{"compound": "low-density amorphous structure of InGaZnO4 at 5.53 grams per cubic centimetre", "system": "O atom (neighbours Ga at 1.85 Å (which has 4 O), Zn at 1.94 Å (5 O), In at 2.13 Å (6 O)), defect-free, melt-quenched sample 1, broadened by 1 eV, energy scale aligned to the experimental peak of ZnO", "method": "LAK with a full core hole on r2SCAN geometries", "remark": "not checked against measurements; a learned potential made the glass", "cross section at the 1st of 2 maxima in the O K-edge NEXAFS spectrum [Mb]": 0.94, "maximum cross-section σ_max of O K-edge absorption peak 2 of 2 [Mb]": 0.82}